Computed values

zinc-blende InP (F-43m), beryllium substituting for indium (BeIn), charge -1, atom: P with 1 Be at 2.24 Å and 3 In at 2.56 Å, 2.2 Å from the defect / PBEsol ΔSCF on r2SCAN geometries (remark: such values missed their lab check, which had only other elements; one k-point can split like atoms by about 0.3 eV) / core-level P 2p binding-energy shift (relative to the perfect crystal) -0.33 eV
hafnon (HfSiO<sub>4</sub>), phosphorus–silicon defect pair (PSi–SiHf), charge +1, atom: P with 4 O at 1.51 to 1.56 Å, part of the defect / HSE06 ΔSCF on r2SCAN geometries (remark: such values missed their lab check, which had only other elements) / core-level P 2p binding-energy shift (relative to P on Si's site at charge +1) -0.61 eV
zinc-blende GaP (F-43m), Si on Ga's site next to a vacancy of P, charge 0, atom: P with 1 Si at 2.32 Å and 3 Ga at 2.36 to 2.38 Å, 2.3 Å from the defect / r2SCAN ΔSCF (remark: such values missed their lab check, which had only other elements; one k-point can split like atoms by about 0.3 eV) / core-level P 2p binding-energy shift (relative to the perfect crystal) 0.07 eV / initial-state part of the P 2p shift (relative to the perfect crystal) 0.10 eV / final-state (screening) part of the P 2p shift (relative to the perfect crystal) -0.03 eV